First-principles data

amorphous Nb40Hf30La20Ti10 oxide
functional: DFT (r2SCAN)
remark: a learned potential made the glass
total dielectric constant (electronic + ionic): 23.3

amorphous Si0.7Al0.18B0.12O1.233N0.411
functional: r2SCAN with HSE06's shift
remark: a learned potential made the glass
calculated optical band gap Eg from the Tauc plot: 5.89 eV
optical constant n at 633 nm: 1.626

amorphous 76ZnO·24HfO2
functional: r2SCAN+rVV10
remark: a learned potential made the glass
ρ: 6.675 g/cm3
Young's modulus E: 96.4 GPa
mean coordination of the cations: 4.64
average distance between bonded atoms: 2.019 Å
formation energy per atom (E_form): -2.20 eV atom⁻¹

amorphous 58.8ZrO2·17.6Bi2O3·23.5PbO
functional: r2SCAN+rVV10
remark: a learned potential made the glass
ρ: 6.706 g/cm3
Young's modulus E: 64.2 GPa
mean coordination of the cations: 5.55
average distance between bonded atoms: 2.213 Å
formation energy per atom (E_form): -2.59 eV atom⁻¹

amorphous 25.8Ta2O5·42.8TiO2·31.4HfO2
functional: DFT (r2SCAN)
remark: a learned potential made the glass
total dielectric constant (electronic + ionic): 21.1

amorphous Si49C33N18 (density 2.847 g/cm³)
functional: r2SCAN+rVV10
remark: a learned potential made the glass
Young's modulus E: 283 GPa
average distance between bonded atoms: 1.887 Å
formation energy per atom (E_form): -0.222 eV atom⁻¹
hydrostatic pressure: -8.2 GPa

amorphous Ge22Si19Te59
functional: r2SCAN+D3
remark: a learned potential made the glass
formation energy per atom (ΔEf): 0.0393 eV atom⁻¹

amorphous Ga14Ge32S54
functional: r2SCAN+D3
remark: a learned potential made the glass
formation energy per atom (ΔEf): -0.370 eV atom⁻¹

amorphous La53Ti47 oxide
functional: r2SCAN with HSE06's shift
remark: a learned potential made the glass
calculated optical band gap Eg from the Tauc plot: 4.59 eV
optical constant n at 633 nm: 2.146

amorphous Al74Mg26 oxide
functional: DFT (r2SCAN)
remark: a learned potential made the glass
formation energy per atom (ΔEf): -3.064 eV atom⁻¹

amorphous La75Zr25 oxynitride with 8% N
functional: DFT (r2SCAN)
remark: a learned potential made the glass
total dielectric constant (electronic + ionic): 23.8

amorphous Ge28Sb22S50
functional: r2SCAN with HSE06's shift
remark: a learned potential made the glass; this method failed a lab check: Tauc gap, between like materials
calculated optical band gap Eg from the Tauc plot: 0.977 eV

amorphous 50ZrO2·33TiO2·17WO3
functional: r2SCAN+rVV10
remark: a learned potential made the glass
ρ: 5.339 g/cm3
Young's modulus E: 109 GPa
mean coordination of the cations: 6.05
average distance between bonded atoms: 2.030 Å
formation energy per atom (E_form): -3.23 eV atom⁻¹

amorphous 72.3ZnO·21.3WO3·6.4In2O3
functional: r2SCAN with HSE06's shift
remark: a learned potential made the glass
calculated optical band gap Eg from the Tauc plot: 3.31 eV
optical constant n at 633 nm: 2.013

amorphous Ga10Ge11.5Sb24Se19.6S34.9
functional: a learned potential
ρ: 4.373 g/cm3
number density: 36.98 atoms/nm³
mean coordination number ⟨r⟩: 2.853

amorphous 62.1SiO2·21.4Y2O3·16.6Al2O3
functional: r2SCAN with HSE06's shift
remark: a learned potential made the glass
calculated optical band gap Eg from the Tauc plot: 6.29 eV
optical constant n at 633 nm: 1.680

amorphous Al36B31Mg17Zr16 oxynitride with 8% N
functional: r2SCAN with HSE06's shift
remark: a learned potential made the glass
calculated optical band gap Eg from the Tauc plot: 5.04 eV
optical constant n at 633 nm: 1.760

amorphous B43Si32Ba25 oxide
functional: r2SCAN with HSE06's shift
remark: a learned potential made the glass
calculated optical band gap Eg from the Tauc plot: 6.58 eV
optical constant n at 633 nm: 1.602

amorphous 37.8La2O3·51.9TiO2·10.4Nb2O5
functional: r2SCAN with HSE06's shift
remark: a learned potential made the glass
calculated optical band gap Eg from the Tauc plot: 4.54 eV
optical constant n at 633 nm: 2.157

amorphous 62.1SiO2·24.8Y2O3·13.1Ta2O5
functional: a learned potential
ρ: 4.458 g/cm3
number density: 71.35 atoms/nm³
average cation CN: 5.256

amorphous 77Al2O3·15B2O3·8Y2O3
functional: r2SCAN+rVV10
remark: a learned potential made the glass
ρ: 3.221 g/cm3
Young's modulus E: 141 GPa
mean coordination of the cations: 4.52
average distance between bonded atoms: 1.826 Å
formation energy per atom (E_form): -3.17 eV atom⁻¹

amorphous 36.2ZnO·29.4SnO2·13In2O3·21.5WO3
functional: DFT (r2SCAN)
remark: a learned potential made the glass
total dielectric constant (electronic + ionic): 13.8

amorphous Ge24Sb36Se40
functional: r2SCAN with HSE06's shift
remark: a learned potential made the glass; this method failed a lab check: Tauc gap, between like materials
calculated optical band gap Eg from the Tauc plot: 0.605 eV

amorphous Si0.6Al0.4O1.035N0.51
functional: r2SCAN+rVV10
remark: a learned potential made the glass
ρ: 2.853 g/cm3
Young's modulus E: 151 GPa
mean coordination of the cations: 4.05
average distance between bonded atoms: 1.732 Å
formation energy per atom (E_form): -2.34 eV atom⁻¹

amorphous Al48Si27Y25 oxide
functional: DFT (r2SCAN)
remark: a learned potential made the glass
total dielectric constant (electronic + ionic): 9.22

amorphous Si oxynitride with 86% N
functional: r2SCAN+rVV10
remark: a learned potential made the glass
ρ: 3.037 g/cm3
Young's modulus E: 250 GPa
mean coordination of the cations: 4.04
average distance between bonded atoms: 1.729 Å
formation energy per atom (E_form): -1.29 eV atom⁻¹

amorphous 45.1ZrO2·22La2O3·32.9HfO2
functional: r2SCAN+rVV10
remark: a learned potential made the glass
ρ: 6.825 g/cm3
Young's modulus E: 114 GPa
mean coordination of the cations: 6.57
average distance between bonded atoms: 2.264 Å
formation energy per atom (E_form): -3.74 eV atom⁻¹

amorphous 41.7ZnO·29.9SiO2·21.4WO3·7Ga2O3
functional: r2SCAN+rVV10
remark: a learned potential made the glass
ρ: 4.741 g/cm3
Young's modulus E: 57.7 GPa
mean coordination of the cations: 4.29
average distance between bonded atoms: 1.834 Å
formation energy per atom (E_form): -2.23 eV atom⁻¹

amorphous 75HfO2·25Lu2O3
functional: r2SCAN with HSE06's shift
remark: a learned potential made the glass
calculated optical band gap Eg from the Tauc plot: 5.50 eV
optical constant n at 633 nm: 2.049

amorphous Si5B20C59N16 (density 2.551 g/cm³)
functional: r2SCAN+rVV10
remark: a learned potential made the glass
Young's modulus E: 308 GPa
mean coordination: 3.29
average distance between bonded atoms: 1.534 Å
formation energy per atom (E_form): 0.123 eV atom⁻¹
hydrostatic pressure: 2.2 GPa

amorphous 41.3La2O3·24Al2O3·34.7SiO2
functional: DFT (r2SCAN)
remark: a learned potential made the glass
formation energy per atom (ΔEf): -3.414 eV atom⁻¹

amorphous 53.8In2O3·24.6ZnO·21.5SiO2
functional: DFT (r2SCAN)
remark: a learned potential made the glass
total dielectric constant (electronic + ionic): 13.9